First-principles data

formula; symmetry; method; result
LuNi2As2; I4/mmm; r2SCAN; formation enthalpy -0.72 eV/atom
low-temperature LaIr2Si2; -; r2SCAN; K_0 156 GPa